We ran WC on LuScV2O8 (I-4m2) and found that its electron effective mass is 1.06 m₀.
We ran HSE06 on Ga4As2BiP (#82) and found that its electron effective mass is 0.04 m₀.
When SrSbNO2 (#46) is calculated with r2SCAN, the electron effective mass is 0.86 m₀.
We ran r2SCAN+SOC on Ti2Ru3P2 (R3m) and found that its electron effective mass is 0.74 m₀.
We ran LMBJ on InAl3As2Sb2 (#6) and found that its electron effective mass is 0.22 m₀.
When BeHgZn2S4 (I-42m) is calculated with r2SCAN+D3(BJ), the electron effective mass is 0.24 m₀.
We ran PBEsol on Rb2TeO4 (I-42m) and found that its electron effective mass is 0.81 m₀.
When YGaO2Se (#99) is calculated with TM (remark: doubtful: the cell isn't fully relaxed), the electron effective mass is 0.21 m₀.